LDA (VWN) run on tetragonal SrCu4P3 (P4/mmm, No. 123) finished: DOS near EF (about ±0.2 eV) = 0.285 states/eV per atom
r2SCAN+rVV10 run on C40 NbSi2 (P6422, No. 181) finished: DOS near EF (about ±0.2 eV) = 0.351 states/eV per atom
HSE06 run on cubic Ir7Ge (Fm-3m, No. 225) finished: DOS near EF (about ±0.2 eV) = 0.667 states/eV per atom
TPSS run on Co2B3 (P63/mmc), on the lattice of Ru2B3 finished: DOS near EF (about ±0.2 eV) = 0.761 states/eV per atom
HSE06 run on LaAuAg (I4mm) finished: DOS near EF (about ±0.2 eV) = 0.393 states/eV per atom, Fermi velocity averaged over the Fermi surface = 7.196 10⁵ m/s
PBEsol run on tetragonal Li8Cu (I4/mmm, No. 139) finished: DOS near EF (about ±0.2 eV) = 0.467 states/eV per atom
PBEsol run on Zn2VSe4 (I-4), +1.2% biaxial strain in the (001) plane finished: DOS near EF (about ±0.2 eV) = 0.390 states/eV per atom, spin polarisation of the electronic states near the Fermi level = 99.56 %, maximum atom-resolved spin moment = 1.068 μB, E_strain = 0.829 meV/atom, avg. in-plane stress (+ = tension) = 0.559 GPa
HISS run on MoRu3Ni2 (Amm2) (remark: doubtful: the k-mesh, or the interpolation on it, may be too coarse) finished: DOS near EF (about ±0.2 eV) = 0.655 states/eV per atom
LDA run on tetragonal Re2IrNi3Ga2 (P-4m2, No. 115) finished: DOS near EF (about ±0.2 eV) = 0.950 states/eV per atom, polycrystalline shear modulus in the Voigt-Reuss-Hill approximation = 69.31 GPa, E_VRH = 191.8 GPa, elastic tensor component C11 = 318.7 GPa, elastic tensor component C12 = 268.1 GPa, elastic tensor component C13 = 238.7 GPa
HSEsol run on monoclinic MgRhSi2 (P21/m, No. 11) finished: DOS near EF (about ±0.2 eV) = 0.248 states/eV per atom
PBEsol run on RhNi3Cu3Al (R3m) finished: DOS near EF (about ±0.2 eV) = 0.802 states/eV per atom
PBEsol run on NbIr2Co (P4/mmm) finished: DOS near EF (about ±0.2 eV) = 0.526 states/eV per atom, Fermi velocity averaged over the Fermi surface = 4.788 10⁵ m/s, total energy with respect to the Cmcm structure = 12.26 meV/atom
AM05 run on rhombohedral Zr2CoNiSi2 (R-3m, No. 166) finished: DOS near EF (about ±0.2 eV) = 0.795 states/eV per atom
r2SCAN run on Ti6NiBi2 (P-62m) finished: DOS near EF (about ±0.2 eV) = 0.858 states/eV per atom, polycrystalline shear modulus in the Voigt-Reuss-Hill approximation = 60.31 GPa, E_VRH = 153.9 GPa, elastic tensor component C11 = 198.7 GPa, elastic tensor component C12 = 89.84 GPa, elastic tensor component C13 = 76.45 GPa
r2SCAN run on monoclinic Rh7Sn3 (C2/m, No. 12), uniaxial strain ε = -1.5% along [010] finished: DOS near EF (about ±0.2 eV) = 0.580 states/eV per atom, E_strain = 1.984 meV/atom, uniaxial stress (tension positive) = -2.603 GPa
LDA run on cubic TiIr2Ge (Fm-3m, No. 225), with the lattice vectors of FeIr2Ge finished: DOS near EF (about ±0.2 eV) = 1.626 states/eV per atom, Fermi velocity averaged over the Fermi surface = 2.075 10⁵ m/s